First-principles data

Calculations on a freestanding sheet of Si2Te3 (P-31m) (2-layer) with LDA yield a work function of 4.84 eV. Calculations on a (0 1 0)-oriented surface of Fe4Mn (Fmmm) (slab thickness = 7.8 Å) with r²SCAN (remark: doubtful) yield a work function of 4.88 eV. Calculations on the (100) surface of HfNiSi3 (Cmmm) (5.8 Å film) with PBEsol yield a work function of 4.72 eV. Calculations on a (1 1 0)-oriented surface of GaSbSn2 (I-42d) (slab thickness = 4.5 Å) with PBEsol yield a work function of 4.32 eV. With HSE12s, we obtain for a (0 0 1)-oriented surface of MgRu6V5 (Immm) (slab thickness = 12.6 Å) a work function of 4.94 eV. Calculations on a freestanding sheet of Nb2S5SeW (Cm) (layer count 1) with r²SCAN+D3(BJ) (remark: doubtful) yield a work function of 6.12 eV. With r²SCAN+D3(BJ), we obtain for a (1 1 0)-oriented surface of Ag4Sc5Zn (P4/mmm) (slab thickness = 7.2 Å) a work function of 3.65 eV. With PBEsol, we obtain for a (1 0 1)-oriented surface of In2Ni4Sr (I4/mcm) (slab thickness = 13.8 Å) a work function of 3.66 eV. Calculations on the (001) surface of Ir6NiGa5 (Immm) (6.4 Å film) with r²SCAN (remark: doubtful) yield a work function of 5.14 eV. Calculations on a (0 1 0)-oriented surface of AsPd2Te (P2_1/c) (slab thickness = 16.1 Å) with AM05 yield a work function of 4.79 eV. With HSE06, we obtain for a (11-20)-oriented film of CW2 (roughly 10 Å in thickness, outermost W sites occupied by Nb) a work function of 3.23 eV. Calculations on the (110) surface of TaIr (P4/mmm) (6.0 Å film) with LDA yield a work function of 4.51 eV.